Simulation summary

## ordered Zn0.25Cd0.75As2 (No. 164)
r2SCAN+rVV10 results
electronic DOS in a window of about ±0.4 eV centered on the Fermi energy: 0.360 states/eV per atom

## VRuCu2 (P4/mmm)
MACE-MPA-0 (machine-learned potential) results
bulk modulus K: 185 GPa

## orthorhombic perovskite LaYO3
DFT-r2SCAN results
volume per atom: 15.3 Å3/atom

## CaMg2Ag2 (I4/mmm), -1% biaxial strain in the (100) plane
DFT-HSE06 results
remark: doubtful: the k-mesh, or the interpolation on it, may be too coarse
strain energy: -0.308 meV atom⁻¹
average in-plane normal stress (+ tensile, − compressive): 0.270 GPa

## PdAu7 (No. 225)
SG4 results
formation energy: -0.04 eV atom⁻¹

## Zr4Ru (No. 87)
PET-MAD-S 1.6 (machine-learned potential) results
Voigt–Reuss–Hill shear modulus: 34.90 GPa
Hill Young's modulus E_H: 92.92 GPa
elastic tensor component C11: 134.0 GPa
elastic tensor component C12: 67.00 GPa
elastic tensor component C13: 69.60 GPa
elastic tensor component C33: 147.2 GPa

## BeHg4Se5 (No. 82)
DFT-r2SCAN results
minimum optical phonon frequency ω_min at the Γ point (imaginary modes negative): 22.96 cm-1

## ordered YTe0.5Se1.5 (No. 115)
PBEsol+SOC results
electronic DOS in a window of about ±0.2 eV centered on the Fermi energy: 0.166 states/eV per atom

## SrMgPd2Zn (No. 119)
DFT-r2SCAN results
e-ph resistivity at 300 K (I ∥ ab): 8.659 μΩ-cm
c-axis ρ_e-ph at 300 K: 12.11 μΩ-cm
electron-phonon coupling parameter: 0.201
electron mean free path at 300 K: 18.09 nm

## MgCu2HfTe4 (No. 121)
DFT-r2SCAN results
remark: without LO-TO splitting
highest phonon wavenumber at q = 0 (without LO–TO splitting): 245 cm-1

## LiAlS2 (No. 122)
PBEsol+SOC results
hole eff. mass (directional harmonic avg.): 0.708 m_e

## MnSe2 (P63/mmc)
r2SCAN+rVV10 results
remark: not the ground state
calculated bandgap energy: 0.00 eV

## Nb3Mo2Ru (P4/mmm)
DFT-r2SCAN results
volume per atom: 16.4 Å3/atom

## TeO3 (R-3c), +1.6% uniaxial strain along [0001], other dimensions held
DFT-r2SCAN results
strain energy: 2.448 meV atom⁻¹
stress along the uniaxial loading direction (positive for tension): 4.764 GPa

## Y2Si2Se7 (C2/m)
BEEF-vdW results
hole eff. mass (directional harmonic avg.): 0.542 m_e

## Sc3InYN5 (No. 44)
r2SCAN+SOC results
calculated bandgap energy: 0.97 eV